ordered W₀.₈Mo₀.₂N (P6̄m2), biaxially strained by +1% in the (0001) plane by SevenNet-0 (machine-learned potential) => volume 10.5 Å³ per atom
B1 GeC by PET-OMat-S (machine-learned potential) (remark: without LO-TO splitting) => highest zone-center phonon 201 cm⁻¹
PbCdSeTe (Amm2), at 8 GPa by PBE => density of states within about 0.2 eV of the Fermi level 0.133 states/eV per atom
LiWO₃ (R3̄c) by r²SCAN+D3(BJ) => bulk modulus 166 GPa
Ga3As2Sb (P3m1) by r2SCAN (remark: doubtful: it includes the strain energy of another functional's geometry) => formation energy -0.35 eV per atom
KLaHfTiO6 (F-43m), at 9 GPa by r²SCAN+rVV10 (remark: doubtful) => hole mass (harmonic mean over directions) 1.262 m_e
HfSnO₄ (Cmmm) by PW91 => energy relative to the P-4m2 structure -53.69 meV/atom
Hf₂Si₃C₅ (P3m1) by PET-OMAD-S+D3(BJ) (machine-learned potential) => lowest optical phonon at the zone centre (negative if imaginary) 24.38 cm⁻¹